Calculations on MgZnSe2 (R-3m, No. 166) with PBE (remark: doubtful: the cell is unstable against strain in DFT) yield a C11 of 104.1 GPa, a C12 of 55.35 GPa, a C13 of 37.02 GPa, a C33 of 122.2 GPa and a C44 of 13.54 GPa. Calculations on MnNi2Al (Fm-3m, No. 225) ([001] axis strained uniaxially by +1.5%) with SevenNet-0 (machine-learned potential) yield a strain energy of 0.136 meV/atom and a uniaxial stress (tension positive) of 0.227 GPa.